First-principles data

1. Al2O3/Al0.25Ga0.75N(0001) interface with a nearby nitrogen vacancy, 6.1 Å into Al0.25Ga0.75N from interface 2, N-face Al0.25Ga0.75N (000-1) / Al2O3, mixed 1 Al, 3 Ga coordination: TASK (remark: one site in one model; the same calculation in HSE06 missed its lab check) +3/+1 trap level above the Al0.25Ga0.75N valence band edge 0.00 eV, +1/0 trap level above the Al0.25Ga0.75N valence band edge 2.91 eV, 0/-1 trap level above the Al0.25Ga0.75N valence band edge 3.16 eV
2. N vacancy near the interface of a Si3N4 layer on the polar faces of Al0.25Ga0.75N, 2.3 Å inside the a-Si3N4 layer, measured from interface 2 with the N-face (000-1) of Al0.25Ga0.75N, site bonded to 3 Si atoms: r²SCAN (remark: one site in one model; one charge is only metastable; the glass itself may hold the carrier; the defect moves or rebonds away from this site; includes a wider rearrangement of the stack; a lower state of another sort isn't counted; not converged with the cell's size; the same calculation in HSE06 missed its lab check) +3/+2 trap level above the Al0.25Ga0.75N valence band edge 3.64 eV